DFT results

## ordered Ta0.75Nb0.25C (Pm-3m)
DFT (r2SCAN) results
ΔEf: -0.72 eV atom⁻¹